{"compound": "monoclinic Y4PTe2Se", "space_group": "P2/m", "method": "r2SCAN+rVV10", "unscreened plasma energy of free electrons [eV]": 3.29, "least unscreened plasma energy over polarisations [eV]": 2.41, "lowest plasmon [eV]": 16.41, "sunlight absorbed by an opaque piece [%]": 56, "daylight through a 10 nm film [%]": 57, "width of hyperbolic range [eV]": 0.67}
{"compound": "orthorhombic BaIrSb2", "space_group": "Cmcm", "method": "r2SCAN+rVV10", "electrons per atom (filled shells, Ba 5p)": 6.0, "band centre from the Fermi level (filled shells, Ba 5p) [eV]": -13.60, "electrons per atom (filled shells, Ir 5d)": 8.3, "band centre from the Fermi level (filled shells, Ir 5d) [eV]": -2.78, "electrons per atom (filled shells, Sb 5s)": 1.7, "band centre from the Fermi level (filled shells, Sb 5s) [eV]": -9.73}